orthorhombic ordered NiP0.5As0.5 [#38], biaxial ε_∥ = -0.5%, (001) plane
functional: GGA-PBEsol
lattice constant a: 4.884 Å
lattice constant b: 3.477 Å
lattice constant c: 18.31 Å
density: 7.153 g/cm³
mean distance to the nearest neighbour: 2.318 Å
shortest distance from P to its first shell of neighbours: 2.265 Å